## A15 IrCr3, Pb_Ir, site fraction 1/8
rev-vdW-DF2 results
remark: doubtful: it includes the strain energy of another functional's geometry
substitution energy: 2.85 eV

## La2Zr2O5Te2 (I4/mmm), (101) surface, 8.1 Å film
r2SCAN+D3(BJ)-ATM results
electron affinity: 1.83 eV

## Sn3Sr2O8 (C2/m)
HSE06 results
calculated band gap: 4.15 eV

## TiO (P-62m), Cr substituting for Ti (3-fold site), 1 in 18
r2SCAN+rVV10 results
density of states within about 0.4 eV of the Fermi level: 0.225 states/eV per atom
spin polarisation near the Fermi level: 28.84 %
net spin moment of the cell: 2.274 μB

## (11-20) RhSrBaGe surface (R3m), thickness t = 4.3 Å
r2SCAN results
remark: doubtful
density of states within about 0.2 eV of the Fermi level: 0.790 states/eV per atom

## (1 0 0) Pt3Ti surface (I4/mmm), thickness t = 9.7 Å
HSE06 results
density of states within about 0.2 eV of the Fermi level: 0.439 states/eV per atom

## Sc2InSe (R-3m), Sn substituting for In, 1 in 7
PBEsol results
substitution energy: -0.52 eV

## Hf4S7Se (Cm), sheet, layer number N = 1
rVV10 results
remark: doubtful
mean electron mass: 0.44 electron masses